Relaxed structures from a DFT study of interstitial F at the perfect screw dislocation in GaAs (F-43m)

They can include metastable forms and reference structures, such as a clean host or a free molecule. Learned potentials proposed many of the starting structures, and made any amorphous part.

The defect in the dipole's cell (As288FGa288, charge +1), relaxed in r2SCAN:
577
Lattice="21.2493 -19.6576 2.0034 20.655 19.6576 -2.0062 0 0 16.0337" pbc="T T T"
Ga 30.097 10.245 -0.959
Ga 13.839 6.886 -0.676
As 13.842 9.34 -0.747
As 27.769 9.475 -0.744
As 25.457 6.185 -0.553
Ga 16.155 10.174 -0.598
Ga 23.119 10.265 -0.562
As 16.154 12.63 -0.566
Ga 25.426 13.564 -0.588
As 18.509 6.123 -0.502
Ga 20.817 6.966 -0.482
As 20.808 9.422 -0.527
As 23.112 12.721 -0.506
Ga 18.462 13.473 -0.477
Ga 18.538 3.671 -0.357
As 18.439 15.928 -0.335
Ga 20.739 16.783 -0.302
Ga 40.738 0.402 0.015
As 33.972 2.591 -0.039
As 20.664 19.233 -0.039
Ga 5.792 0.486 0.109
Ga 30.018 0.542 0.334
Ga 36.176 3.656 0.345
As 25.701 -3.655 0.389
Ga 14.122 -2.953 0.381
As 5.691 2.925 0.382
Ga 28.015 -2.813 0.472
Ga 8.007 3.697 0.618
As 11.853 -3.879 0.694
As 8.011 6.162 0.733
As 30.401 -6.949 0.837
Ga 11.809 -6.293 0.775
Ga 31.249 6.973 0.929
As 10.335 9.4 0.982
As 31.286 9.425 0.996
As 9.457 -6.961 1.127
Ga 10.331 6.938 1.063
Ga 32.709 -6.155 1.193
As 28.916 6.27 1.241
Ga 12.665 10.171 1.208
As 32.686 -3.665 1.284
As 12.728 2.784 1.33
Ga 28.921 3.857 1.331
Ga 26.608 10.288 1.303
As 15.017 6.09 1.375
As 17.324 9.377 1.424
As 24.292 9.458 1.427
As 26.613 12.747 1.368
Ga 14.976 13.453 1.416
Ga 7.04 -2.763 1.528
Ga 15.031 3.632 1.522
As 21.987 6.156 1.53
Ga 17.331 6.921 1.477
Ga 24.295 7.003 1.459
Ga 19.635 10.217 1.476
As 19.624 12.672 1.522
Ga 21.933 13.516 1.522
As 4.739 -3.635 1.584
Ga 35.013 -2.921 1.564
As 26.649 2.904 1.59
As 10.713 -0.566 1.659
F 33.093 2.709 1.685
As 19.709 2.85 1.683
Ga 22.008 3.701 1.672
As 21.899 15.969 1.675
As 34.863 -0.455 1.871
Ga 12.947 0.37 1.918
Ga 26.607 0.432 1.9
As 17.504 -0.453 2.025
As 24.339 -0.397 1.984
Ga 2.287 0.441 1.999
Ga 19.796 0.403 1.972
Ga 37.207 0.367 1.98
As 6.959 -0.329 2.092
As 20.014 -16.805 2.287
Ga 22.319 -15.949 2.305
As 22.196 -3.69 2.288
Ga 17.571 -2.903 2.275
Ga 24.497 -2.837 2.326
As 22.288 -13.496 2.441
As 19.924 -6.984 2.441
Ga 22.234 -6.142 2.445
As 15.269 -3.751 2.403
As 37.147 2.808 2.384
Ga 4.539 3.733 2.404
Ga 17.645 -12.726 2.488
Ga 24.601 -12.659 2.515
As 17.624 -10.274 2.54
As 24.595 -10.202 2.546
Ga 19.941 -9.437 2.49
Ga 15.28 -6.203 2.538
As 15.32 -13.565 2.586
As 26.91 -6.904 2.606
As 29.261 -3.628 2.614
Ga 10.611 -2.911 2.613
Ga 26.908 -9.361 2.679
As 9.178 3.014 2.72
Ga 12.964 -9.471 2.761
As 12.968 -7.024 2.775
Ga 29.24 -6.101 2.785
Ga 30.018 0.602 2.939
As 32.455 6.191 2.889
Ga 9.078 0.61 3.066
As 11.524 6.107 3.135
Ga 30.1 10.262 3.055
As 33.917 -7.033 3.193
Ga 8.284 -6.092 3.194
Ga 11.527 3.64 3.23
Ga 32.26 3.808 3.196
As 29.992 3.01 3.345
Ga 13.842 6.916 3.335
Ga 27.761 7.026 3.308
As 13.831 9.378 3.264
As 27.774 9.478 3.285
As 8.313 -3.624 3.363
Ga 31.557 -2.921 3.354
Ga 16.15 10.191 3.406
Ga 23.118 10.255 3.447
As 16.142 12.65 3.434
Ga 25.424 13.553 3.412
As 36.215 -3.743 3.546
As 18.503 6.11 3.504
As 25.456 6.191 3.461
Ga 20.813 6.958 3.524
As 20.806 9.413 3.479
As 23.112 12.71 3.499
Ga 18.453 13.484 3.53
Ga 3.545 -2.831 3.646
As 16.219 2.809 3.585
Ga 25.476 3.738 3.579
Ga 38.519 -2.904 3.681
As 23.178 2.889 3.695
Ga 18.528 3.655 3.652
As 18.425 15.941 3.672
Ga 20.727 16.792 3.709
As 38.449 -0.45 3.927
As 27.897 -0.336 3.889
As 3.388 -0.393 3.985
As 20.96 -0.423 4
Ga 16.265 0.371 3.968
Ga 23.237 0.44 3.972
Ga 33.863 0.39 4.039
Ga 40.747 0.404 3.987
As 20.636 19.241 3.98
As 13.937 -0.482 4.069
Ga 5.656 0.442 4.072
As 23.485 -16.769 4.283
Ga 18.821 -15.994 4.321
As 18.737 -3.725 4.293
Ga 21.037 -2.872 4.264
As 31.654 -0.571 4.326
Ga 18.763 -6.178 4.44
As 25.687 -3.64 4.394
Ga 14.078 -2.925 4.389
As 5.713 2.909 4.391
As 18.802 -13.539 4.472
As 25.764 -13.472 4.526
Ga 21.119 -12.695 4.454
As 21.106 -10.239 4.497
Ga 23.422 -9.398 4.533
As 16.453 -7.018 4.528
As 23.41 -6.941 4.475
Ga 27.988 -2.774 4.453
Ga 35.967 3.662 4.468
Ga 16.46 -9.47 4.564
Ga 25.725 -6.1 4.565
Ga 14.159 -12.754 4.659
Ga 28.078 -12.654 4.698
As 14.145 -10.305 4.713
As 28.077 -10.201 4.705
As 11.744 -3.659 4.679
Ga 8.001 3.834 4.678
Ga 11.757 -6.142 4.776
As 33.68 2.785 4.788
As 7.989 6.255 4.756
Ga 30.403 -9.425 4.935
As 30.41 -6.969 4.851
Ga 31.25 6.996 4.97
As 10.339 9.411 4.992
As 31.276 9.44 5.014
As 9.447 -6.936 5.143
Ga 10.335 6.953 5.069
Ga 32.761 -6.299 5.193
Ga 12.665 10.179 5.249
As 32.802 -3.881 5.272
As 28.94 6.184 5.275
Ga 26.595 10.299 5.314
As 12.723 2.733 5.368
Ga 28.878 3.723 5.436
As 15.013 6.071 5.377
As 17.324 9.372 5.421
As 24.287 9.453 5.438
As 26.596 12.749 5.382
Ga 14.979 13.443 5.438
Ga 7.061 -2.807 5.501
Ga 15.03 3.607 5.537
As 21.981 6.158 5.54
Ga 17.327 6.913 5.482
Ga 24.288 6.997 5.474
Ga 19.636 10.216 5.48
As 19.63 12.674 5.521
Ga 21.941 13.52 5.524
As 4.747 -3.652 5.582
Ga 35.07 -2.95 5.569
As 26.592 2.923 5.623
Ga 9.044 0.556 5.67
As 19.708 2.851 5.69
Ga 22.008 3.705 5.678
As 21.914 15.976 5.671
As 35.135 -0.494 5.899
Ga 19.78 0.402 5.949
Ga 26.732 0.481 5.875
As 17.499 -0.46 5.972
As 6.835 -0.387 6.021
As 24.432 -0.382 5.993
Ga 2.279 0.441 6.041
Ga 37.38 0.379 6
Ga 12.853 0.329 6.132
As 20.004 -16.807 6.284
Ga 22.311 -15.956 6.302
As 22.207 -3.682 6.305
Ga 17.561 -2.907 6.269
Ga 24.509 -2.825 6.345
As 22.288 -13.502 6.448
As 15.262 -3.758 6.384
As 37.197 2.814 6.377
Ga 4.534 3.732 6.382
Ga 17.64 -12.724 6.504
Ga 24.601 -12.661 6.524
Ga 19.94 -9.433 6.502
As 19.928 -6.979 6.455
Ga 15.278 -6.21 6.534
Ga 22.24 -6.137 6.457
As 15.319 -13.551 6.628
As 17.625 -10.271 6.556
As 24.59 -10.207 6.553
As 26.899 -6.929 6.608
As 29.221 -3.654 6.59
Ga 12.96 -9.473 6.74
Ga 26.908 -9.387 6.681
As 12.959 -7.021 6.722
As 9.175 2.869 6.65
Ga 29.219 -6.114 6.781
Ga 10.609 -3.012 6.827
As 31.642 -0.586 6.914
Ga 32.404 3.672 6.89
As 32.45 6.13 6.888
As 10.698 -0.588 7.083
As 11.509 6.099 7.138
Ga 30.092 10.257 7.073
Ga 8.263 -6.1 7.217
Ga 31.559 -3.019 7.159
Ga 11.483 3.638 7.204
As 33.913 -7.025 7.261
Ga 13.84 6.885 7.339
Ga 27.754 7.038 7.285
As 13.843 9.338 7.267
As 27.766 9.481 7.281
As 8.27 -3.644 7.404
As 30.101 2.883 7.378
Ga 16.157 10.168 7.411
As 16.159 12.622 7.436
Ga 25.426 13.564 7.43
As 18.509 6.124 7.514
As 25.454 6.188 7.472
Ga 20.817 6.966 7.536
As 20.807 9.422 7.489
Ga 23.119 10.265 7.456
As 23.111 12.721 7.511
Ga 18.465 13.47 7.535
As 36.216 -3.758 7.58
Ga 3.563 -2.823 7.645
As 16.242 2.816 7.602
Ga 25.456 3.734 7.635
Ga 38.516 -2.91 7.705
As 23.16 2.888 7.711
Ga 18.539 3.672 7.66
As 18.447 15.926 7.673
Ga 20.746 16.782 7.71
Ga 33.802 0.329 7.836
Ga 23.224 0.438 7.949
As 38.455 -0.46 7.997
As 3.491 -0.38 7.993
As 20.93 -0.419 7.994
As 27.781 -0.389 7.973
Ga 16.43 0.381 7.972
Ga 40.738 0.403 8.027
As 20.675 19.232 7.967
As 14.189 -0.503 8.057
Ga 5.794 0.486 8.122
As 23.475 -16.766 8.289
Ga 18.842 -15.984 8.328
As 18.721 -3.719 8.299
Ga 21.022 -2.868 8.268
Ga 29.985 0.559 8.331
Ga 18.753 -6.173 8.448
As 25.697 -3.657 8.406
Ga 14.123 -2.952 8.399
As 5.694 2.925 8.393
Ga 35.981 3.617 8.44
As 18.812 -13.534 8.48
As 25.766 -13.471 8.536
Ga 21.124 -12.692 8.461
As 21.109 -10.239 8.504
Ga 23.423 -9.401 8.543
As 16.44 -7.01 8.538
As 23.41 -6.947 8.485
Ga 28.009 -2.812 8.489
Ga 16.449 -9.465 8.575
Ga 25.725 -6.112 8.572
Ga 8.009 3.696 8.632
Ga 14.124 -12.731 8.671
Ga 28.074 -12.633 8.742
As 14.123 -10.273 8.728
As 28.076 -10.183 8.73
As 11.854 -3.878 8.711
As 33.678 2.728 8.671
As 8.011 6.161 8.748
Ga 11.81 -6.291 8.794
Ga 30.409 -9.416 8.946
As 30.402 -6.951 8.853
Ga 31.274 6.973 8.958
As 10.335 9.396 8.998
As 31.286 9.427 9.019
As 9.455 -6.951 9.149
Ga 10.331 6.936 9.079
Ga 32.711 -6.158 9.209
Ga 12.666 10.164 9.222
As 32.698 -3.671 9.299
As 12.728 2.784 9.347
As 28.932 6.263 9.261
Ga 26.605 10.292 9.326
Ga 28.939 3.842 9.355
As 15.017 6.09 9.391
As 17.322 9.378 9.439
As 24.289 9.461 9.447
As 26.611 12.751 9.389
Ga 14.988 13.419 9.425
Ga 7.039 -2.762 9.545
Ga 15.031 3.633 9.538
Ga 17.33 6.922 9.494
Ga 24.293 7.006 9.481
Ga 19.634 10.217 9.493
As 19.624 12.672 9.538
Ga 21.932 13.516 9.539
As 4.738 -3.635 9.601
Ga 35.033 -2.942 9.576
As 26.656 2.909 9.617
As 21.985 6.158 9.55
As 10.713 -0.566 9.675
As 19.706 2.851 9.705
Ga 22.003 3.703 9.697
As 21.899 15.969 9.692
As 34.903 -0.493 9.885
Ga 12.947 0.37 9.935
Ga 26.601 0.438 9.924
As 17.504 -0.452 10.043
As 24.336 -0.397 10.005
Ga 2.296 0.44 10.01
Ga 19.796 0.404 9.991
Ga 37.228 0.369 10
As 6.959 -0.328 10.109
As 20.016 -16.805 10.294
Ga 22.32 -15.949 10.315
As 22.195 -3.691 10.305
Ga 17.571 -2.902 10.292
Ga 24.495 -2.837 10.344
As 15.27 -3.749 10.421
As 37.188 2.812 10.378
Ga 4.547 3.734 10.415
As 22.288 -13.496 10.457
Ga 17.629 -12.737 10.506
Ga 24.6 -12.66 10.531
Ga 19.936 -9.441 10.507
As 19.922 -6.986 10.458
Ga 22.232 -6.143 10.462
As 15.311 -13.579 10.612
As 17.621 -10.281 10.559
As 24.594 -10.203 10.562
As 26.909 -6.907 10.622
Ga 15.28 -6.201 10.556
As 29.263 -3.634 10.625
Ga 10.611 -2.909 10.63
Ga 26.907 -9.362 10.695
As 9.177 3.014 10.737
Ga 12.962 -9.466 10.784
As 12.968 -7.02 10.794
Ga 29.239 -6.105 10.799
Ga 32.473 3.644 10.78
Ga 30.021 0.604 10.932
As 32.477 6.11 10.88
Ga 9.077 0.61 11.083
Ga 30.101 10.265 11.069
As 33.919 -7.043 11.207
Ga 8.282 -6.085 11.215
Ga 11.526 3.64 11.247
As 11.523 6.107 11.153
As 30.132 3.007 11.304
Ga 27.769 7.022 11.314
As 13.831 9.375 11.281
As 27.776 9.475 11.301
As 8.312 -3.618 11.382
Ga 31.562 -2.934 11.362
Ga 13.841 6.914 11.353
Ga 16.151 10.185 11.427
Ga 25.421 13.556 11.431
As 36.242 -3.79 11.54
As 18.5 6.113 11.522
As 25.46 6.193 11.479
Ga 20.809 6.96 11.542
As 20.803 9.415 11.497
Ga 23.114 10.258 11.465
As 16.143 12.642 11.458
As 23.109 12.713 11.518
Ga 18.454 13.479 11.549
As 16.216 2.81 11.604
Ga 25.483 3.739 11.6
Ga 38.534 -2.918 11.694
Ga 3.544 -2.83 11.664
As 23.183 2.89 11.717
Ga 18.524 3.658 11.671
As 18.427 15.936 11.693
Ga 20.729 16.79 11.729
As 38.484 -0.463 11.929
As 27.908 -0.337 11.901
As 3.388 -0.392 12.002
As 20.961 -0.422 12.019
Ga 33.902 0.338 12.027
Ga 16.264 0.372 11.985
Ga 23.238 0.441 11.993
Ga 40.775 0.399 11.998
As 20.641 19.24 12.002
As 13.937 -0.481 12.086
Ga 5.656 0.442 12.089
As 23.497 -16.769 12.288
Ga 18.845 -15.993 12.329
As 18.738 -3.725 12.31
Ga 21.038 -2.871 12.281
As 31.668 -0.585 12.312
As 25.689 -3.64 12.409
Ga 14.078 -2.924 12.406
As 5.712 2.909 12.408
Ga 36.019 3.646 12.434
As 18.807 -13.539 12.485
As 25.765 -13.472 12.541
Ga 21.121 -12.693 12.47
As 21.107 -10.238 12.513
Ga 23.423 -9.397 12.55
As 16.454 -7.018 12.545
As 23.411 -6.94 12.491
Ga 18.763 -6.177 12.457
Ga 27.991 -2.775 12.462
Ga 16.46 -9.47 12.58
Ga 25.726 -6.1 12.581
Ga 14.144 -12.752 12.66
Ga 28.078 -12.655 12.714
As 14.146 -10.303 12.732
As 28.076 -10.204 12.721
As 11.744 -3.658 12.697
As 33.723 2.761 12.658
Ga 8 3.834 12.696
Ga 11.756 -6.14 12.794
As 7.989 6.255 12.773
As 30.408 -6.977 12.866
Ga 31.268 6.965 12.936
Ga 30.401 -9.431 12.951
As 10.338 9.41 13.01
As 31.284 9.419 13.013
Ga 10.335 6.952 13.087
As 9.447 -6.933 13.161
Ga 32.76 -6.316 13.206
As 32.802 -3.903 13.281
As 28.957 6.171 13.276
Ga 12.664 10.177 13.267
Ga 26.595 10.299 13.327
As 12.72 2.734 13.386
Ga 28.948 3.707 13.395
As 15.011 6.072 13.396
As 17.321 9.374 13.445
As 26.596 12.748 13.398
Ga 7.059 -2.804 13.52
Ga 17.325 6.915 13.502
Ga 24.287 6.999 13.486
As 24.286 9.454 13.454
Ga 19.634 10.216 13.5
As 19.628 12.674 13.543
Ga 14.979 13.435 13.464
Ga 21.939 13.521 13.544
As 4.745 -3.65 13.602
Ga 35.095 -3.04 13.555
As 26.64 2.922 13.621
Ga 15.027 3.608 13.555
As 21.98 6.159 13.555
Ga 9.042 0.557 13.689
As 19.707 2.851 13.706
Ga 22.008 3.706 13.694
As 21.911 15.976 13.693
As 35.211 -0.601 13.825
Ga 26.746 0.481 13.888
As 17.498 -0.46 13.989
As 6.833 -0.385 14.04
As 24.442 -0.379 14.01
Ga 19.779 0.402 13.966
Ga 37.426 0.353 14
Ga 12.852 0.329 14.15
Ga 2.282 0.441 14.061
As 20.047 -16.809 14.279
Ga 22.341 -15.953 14.31
As 22.211 -3.68 14.321
Ga 17.561 -2.907 14.286
As 37.286 2.804 14.321
As 15.262 -3.758 14.401
Ga 24.514 -2.823 14.36
Ga 4.536 3.732 14.403
As 22.295 -13.5 14.462
Ga 17.644 -12.726 14.515
Ga 24.605 -12.659 14.54
Ga 19.942 -9.432 14.518
As 19.93 -6.978 14.471
Ga 15.277 -6.21 14.55
Ga 22.242 -6.135 14.474
As 15.326 -13.561 14.623
As 17.627 -10.272 14.571
As 24.591 -10.206 14.569
As 26.898 -6.931 14.624
As 29.217 -3.663 14.602
Ga 26.909 -9.388 14.697
As 12.959 -7.021 14.739
As 9.172 2.87 14.669
Ga 32.317 3.72 14.706
Ga 12.96 -9.473 14.751
Ga 29.217 -6.121 14.796
Ga 10.609 -3.012 14.844
As 31.645 -0.615 14.895
As 32.456 6.149 14.891
As 10.697 -0.588 15.101
Ga 8.263 -6.099 15.234
Ga 31.553 -3.04 15.164
Ga 11.481 3.639 15.222
As 11.508 6.1 15.156
As 33.911 -7.028 15.28
Ga 27.756 7.031 15.28
As 8.27 -3.644 15.422
As 30.107 2.868 15.402
As 36.211 -3.767 15.611
As 16.241 2.816 15.619
Ga 25.473 3.731 15.628
Ga 38.512 -2.919 15.725
Ga 3.56 -2.822 15.665
Ga 33.879 0.128 15.708
As 23.171 2.889 15.718
As 38.455 -0.468 16.023
As 3.488 -0.379 16.016
As 20.933 -0.419 16.009
As 27.804 -0.388 15.987
Ga 16.428 0.381 15.989
Ga 23.227 0.438 15.962
As 14.187 -0.504 16.074
As 23.479 -16.766 16.312
Ga 18.915 -15.978 16.317
As 18.723 -3.719 16.315
Ga 21.024 -2.867 16.284
As 18.822 -13.531 16.491
Ga 21.132 -12.687 16.476
As 21.114 -10.235 16.52
As 23.413 -6.944 16.501
Ga 18.754 -6.173 16.464
As 25.767 -13.471 16.554
Ga 16.451 -9.465 16.588
Ga 23.427 -9.398 16.559
As 16.44 -7.01 16.554
Ga 25.728 -6.11 16.589
Ga 14.145 -12.736 16.661
As 14.125 -10.277 16.738
As 28.077 -10.182 16.748
Ga 28.074 -12.632 16.759
Ga 30.41 -9.414 16.964
